DFT results

| Compound | System | Theory | Remark | Harmonic frequency ω [cm^-1] |
|---|---|---|---|---|
| aminated m-HfO2(001) (bridging NH2: 3.8 nm⁻², bridging OH: 3.8 nm⁻²) | band of the bend of OH bonded to two Hf (the 2nd highest in wavenumber of 3 such; one mode per cell) at the reacting site after the step N-H* + HfCl4 → N-HfCl3* + HCl, slab model with a cell area of 1.1 nm² | DFT (PBEsol) | such values missed their lab check in r2SCAN+rVV10; the product may have lower forms | 1224 |
| clean Mo(110) | band of the N-C stretch of CH2 bonded to two Mo and N (mixed with the N-C stretch of CH3 bonded to N; one mode per cell) at the reacting site after the step NMe2* → MeN=CH2* + H* (earlier: NMe2 is adsorbed alone), slab model with a cell area of 1.1 nm² | DFT (PBEsol) | such values missed their lab check in r2SCAN+rVV10; the product may have lower forms | 889 |